Simulation summary

crystal	symmetry	system	functional	remark	energy of formation [eV per atom]
GdNiAl3	I4mm	-	MACE-MPA-0 (machine-learned potential)	-	-0.6
Co6IrNi	P-6m2	-	DFT (LDA)	doubtful: it includes the strain energy of another functional's geometry	0.0
ZnCdV2O7	C2	C2 order with 33% unlike pairs	DFT (PBEsol)	-	-2.0
CePtGa3	I-4m2	-	SevenNet-l3i5 (machine-learned potential)	-	-0.7
InCuO	C2/m	-	SevenNet-0 (machine-learned potential)	-	-0.6
Hf2GeSiS2	P-4m2	-	PET-OMat-S (machine-learned potential)	-	-1.1
SnGe3Te4	C2/m	-	DFT (PBE)	doubtful: it includes the strain energy of another functional's geometry	-0.1
CoRuAl2	P4/mmm	-	DFT (PBE)	-	-0.6
Ba2SbPO6	Fm-3m	-	DFT (PBE)	-	-2.0
Mo4Ag	I4/mmm	-	SevenNet-l3i5 (machine-learned potential)	-	0.3
AgSnN	P6_3mc	-	DFT (PBEsol)	-	0.3
Ga4Al2P3As3	P3m1	-	DFT (PBE)	-	-0.4
PbGeAs2	R3m	-	DFT (PBE)	doubtful: it includes the strain energy of another functional's geometry	0.1
Ba2OTe	P3m1	-	DFT (r2SCAN)	doubtful: it includes the strain energy of another functional's geometry	-2.0
GeSb2S4	R3m	-	PET-MAD-S 1.6 (machine-learned potential)	doubtful: it includes the strain energy of another functional's geometry	-0.2
RuCu4Al7	Pmmm	-	MACE-MPA-0 (machine-learned potential)	-	-0.1